DFT results

Formula	Space group	System	Functional	Result
Sn2TeSe3	Pm	(20-1) surface, ending in Se over Sn and Se and, on the other side, ending in Se over Sn and Te	r2SCAN+rVV10	mean surface energy γ 0.27 J m⁻²; mean surface stress (f_xx + f_yy)/2 (tension positive) 0.3 N/m
PdPtZn	Pm	(001) surface, ending in Zn over Pt and, on the other side, ending in PdPt over Zn and Pd	DFT (r2SCAN)	mean surface energy γ 1.41 J m⁻²; mean surface stress (f_xx + f_yy)/2 (tension positive) 3.0 N/m
La3Ga5TaO14(11-21)	No. 150	top layer O, then GaO2 and, on the other side, top layer 2 O, then O	DFT (r2SCAN)	mean surface energy γ 0.73 J m⁻²; mean surface stress (f_xx + f_yy)/2 (tension positive) 1.8 N/m
Ti10Si7(0001)	No. 162	top layer 2 Ti, then 3 Ti and, on the other side, top layer 3 Ti, then 3 Si	DFT (r2SCAN)	mean surface energy γ 1.98 J m⁻²; mean surface stress (f_xx + f_yy)/2 (tension positive) 0.7 N/m
Ga2SnO4(100)	No. 40	top layer SnO, then O and, on the other side, top layer O, then Ga	DFT (r2SCAN)	mean surface energy γ 0.75 J m⁻²; occupied surface-state energy referenced to the valence band top 0.21 eV; empty surface state depth below E_C 0.12 eV; mean surface stress (f_xx + f_yy)/2 (tension positive) 0.0 N/m
Sr3Ga3TaSi2O14	P321	(10-11) surface, ending in O over SrO and, on the other side, ending in O over Ga	DFT (r2SCAN)	mean surface energy γ 1.57 J m⁻²; mean surface stress (f_xx + f_yy)/2 (tension positive) 0.0 N/m
BaZn2Sn2	P4/nmm	(001) surface, ending in Ba over Sn and, on the other side, ending in Zn over 2 Sn	DFT (r2SCAN)	mean surface energy γ 0.77 J m⁻²; mean surface stress (f_xx + f_yy)/2 (tension positive) -0.5 N/m
ordered BaTe0.5Se2.5(11-1)	No. 8	top layer a half layer of Se, then Te and, on the other side, top layer a half layer of Se, then Ba2Se2	r2SCAN+rVV10	mean surface energy γ 0.55 J m⁻²; mean surface stress (f_xx + f_yy)/2 (tension positive) 0.4 N/m
YCu2O4(11-1)	No. 15	top layer O, then YO and, on the other side, top layer O, then O and 3 Cu	DFT (r2SCAN)	mean surface energy γ 1.57 J m⁻²; mean surface stress (f_xx + f_yy)/2 (tension positive) 0.9 N/m
Mg5Pd2	P63/mmc	(10-10) surface, ending in 2 Mg over Mg and, on the other side, ending in Mg over 2 Pd	DFT (r2SCAN)	mean surface energy γ 1.00 J m⁻²; mean surface stress (f_xx + f_yy)/2 (tension positive) 1.1 N/m
LaIrIn4(010)	No. 63	top layer In, then La and, on the other side, top layer 2 In, then In	DFT (r2SCAN)	mean surface energy γ 1.01 J m⁻²; mean surface stress (f_xx + f_yy)/2 (tension positive) 0.0 N/m
Zr2NiPdCu2In2(001)	No. 115	top layer ZrIn, then NiCu and, on the other side, top layer PdCu, then ZrIn	DFT (r2SCAN)	mean surface energy γ 1.77 J m⁻²; mean surface stress (f_xx + f_yy)/2 (tension positive) 2.7 N/m
Ho3Mn3Ga2Si(0001)	No. 189	top layer Ho3Si, then Mn3Ga2 and, on the other side, top layer Mn3Ga2, then Ho3Si	DFT (r2SCAN)	mean surface energy γ 1.59 J m⁻²; mean surface stress (f_xx + f_yy)/2 (tension positive) 0.6 N/m
Eu2Os3B5	C2	(001) surface, ending in half a plane of Eu over B	DFT (r2SCAN)	mean surface energy γ 2.02 J m⁻²; mean surface stress (f_xx + f_yy)/2 (tension positive) 1.6 N/m
Cu2InBSe4(102)	No. 82	top layer a half layer of Se, then Se and Cu2InBSe2 and, on the other side, top layer a half layer of Se, then Cu2InBSe2	DFT (r2SCAN)	mean surface energy γ 0.45 J m⁻²; occupied surface-state energy referenced to the valence band top 0.23 eV; mean surface stress (f_xx + f_yy)/2 (tension positive) 0.3 N/m
GdPdZn(11-21)	No. 189	top layer PdZn, then Gd and, on the other side, top layer 2 Pd, then 2 Gd	DFT (r2SCAN)	mean surface energy γ 1.13 J m⁻²; mean surface stress (f_xx + f_yy)/2 (tension positive) 0.8 N/m